Formula; Symmetry; Method; Remark; Energy of mixing from HgGeTe and HgSiTe in the P3m1 structure [meV/atom]
ordered HgSi0.75Ge0.25Te; P3m1, trigonal; HSE06 hybrid DFT; doubtful: it includes the strain energy of another functional's geometry; 1.840